Simulation summary

Q: What does r²SCAN give for Ag4Cu5 (P-1)?
A: The D(E) averaged from about 0.2 eV below to about 0.2 eV above E$_F$ is 0.269 states/eV per atom.